formula	system	functional	remark	result
Pca2_1 HfO₂:Si with 6.25% Si on the cation sublattice and 1.56% uncompensated O vacancies on the O sublattice	zero stress, single Hf₃₀Si₂O₆₃ SQS, homogeneous polarization switching via the tetragonal phase	HSE06 on r2SCAN+rVV10 geometries	not checked against measurements; the tetragonal structure is distorted	polarization switching barrier 40.7 meV per formula unit
the gas-phase dissociative electron attachment e⁻ + Rh(thd)(CO)2 → Rh(thd)(CO)⁻ + CO	thd: 2,2,6,6-tetramethyl-3,5-heptanedionato	ωB97M-V//ωB97X-D3(BJ)	not checked against measurements	thermochemical threshold at 0 K 0.51 eV
gaseous GaCl(NMe3)	name: chloro(trimethylamine)gallium	CCSD(T)//ωB97X-D3(BJ)	not checked against measurements; more diffuse functions might bind the anion more; the ion is at best metastable	vertical detachment energy (VDE) of the anion 0.05 eV
(2×1)-reconstructed Si(100) surface with each dimer atom capped by one F	O atom (bonded to Mo) of intact adsorbed MoO2Cl2, 0.85 nm⁻² coverage	HSE06 ΔSCF on r2SCAN+rVV10 geometries	not checked against measurements; a bond of the surface opens; less sure, as electrons probably drifted into a level that the hole pulls down	O 1s BE shift (reference: O attached to Mo in MoO₂Cl₂ vapor) -1.31 eV
wurtzite AlN with 16.7% Mg and 8.33% V on the cation sublattice	0 GPa, Al₃₆Mg₈V₄N₄₈ quasirandom supercell, single configuration, one polar domain	DFT (LDA)	not checked against measurements	elastic stiffness C11 336 GPa; elastic stiffness C12 138 GPa; elastic stiffness C13 117 GPa; elastic stiffness C33 284 GPa; elastic stiffness C44 98 GPa
amorphous Si₃N₄ surface with 4.3 NH₂ and 4.3 NH groups per nm²	surface Si atom (bonded to 3 N, and to N of the adsorbate; 1.4 Å below the adsorbate-free surface's top heavy atom) beside intact adsorbed BuNH2, 0.86 nm⁻² coverage	r2SCAN ΔSCF on r2SCAN+rVV10 geometries	its lab check passed, but had no case like this; one small patch, and a learned potential made the glass; the surface is metastable, as it has a lower form; a bond of the surface opens	Si 2p3/2 XPS binding energy referred to the vacuum level of the surface before adsorption and calibrated to a single measured peak 106.35 eV; ΔBE(Si 2p3/2) vs. the substrate peak 1.11 eV; initial-state contribution to the Si 2p3/2 core-level shift relative to the substrate peak 0.85 eV; Si 2p3/2 final-state shift vs. the substrate line 0.26 eV
L12 LaPb₃	r²SCAN geometry	DFT-PBEsol	-	mean Fermi velocity v_F 8.84 ×10⁵ m/s
hydroxylated monoclinic ZrO₂ (-111) surface with a bridging OH density of 4.5 nm⁻²	reaction O-[C3H9Si]* + MoCl5 → O-MoCl4* + [C3H9Si]Cl at a full inhibitor layer of (dimethylamino)trimethylsilane (bound by SiMe3(NMe2) + H* → SiC3H9* + C2H7N; 3.0 per nm²), lateral cell area 1.33 nm², under 10 Pa of gas	transition-state theory on optB88-vdW//r2SCAN+rVV10	not checked against measurements; a higher saddle may lie on the way; a surface atom is drawn up, over an unknown barrier; an unconfirmed saddle; other bonds change too; with estimated vibrations	log10(r_net / s⁻¹) per site at 250 °C, competing reactions neglected -2.6; log10(r_net / s⁻¹) per site at 400 °C, competing reactions neglected -2.2; log10(r_net / s⁻¹) per site at 550 °C, competing reactions neglected -1.9
gaseous SbF2Cl	name: chlorodifluoroantimony	binary-encounter-Bethe (BEB) theory on Hartree-Fock orbitals with an ωB97M-V threshold	not checked against measurements	total electron impact ionisation cross-section at 100 eV 7.99 Å²; total electron impact ionisation cross-section at 200 eV 6.68 Å²; total electron impact ionisation cross-section at 500 eV 4.10 Å²; total electron impact ionisation cross-section at 1000 eV 2.53 Å²
NiAs-type IrSn	single-crystalline, specularity parameter p = 0, average over crystal orientations	r2SCAN + a Boltzmann size-effect model	not checked against measurements; its bulk resistivity comes from a calculation that missed its lab check	ρ(295 K) of a square wire, w = h = 5 nm 34.1 μΩ-cm; ρ(295 K) of a square wire, w = h = 10 nm 22.3 μΩ-cm; ρ(295 K) of a square wire, w = h = 20 nm 16.3 μΩ-cm; ρ(295 K) of a square wire, w = h = 50 nm 12.7 μΩ-cm
Cl_N in the TiN(001)/m-ZrO₂(010)/TiN(001) stack with 5.5 excess O per nm²	electrode surface layer at interface 1, local coordination 5×Ti, areal concentration 9.2×10¹³ cm⁻²	DFT-r2SCAN	one site in one model; includes a wider rearrangement of the stack; another form of the defect shifts it differently; only its sign was checked against measurements	change in electron barrier height, ΔΦ_B,n (positive = higher EWF) -0.09 eV
amorphous InGaZnO₄ generated with a cooling rate of 270 K/ps	O atom (bonded to 1 In, 2 Ga and 1 Zn; 2.90 Å from the defect) at interstitial H (charge +1; as a hydroxyl; nearest metals Ga at 2.4 Å, Zn at 2.6 Å, Ga at 2.6 Å, In at 2.7 Å and In at 2.7 Å)	DFT-r2SCAN	such values missed their lab check; a learned potential made the glass	¹⁷O quadrupolar coupling constant C_Q -3.01 MHz; quadrupolar asymmetry parameter η_Q 0.88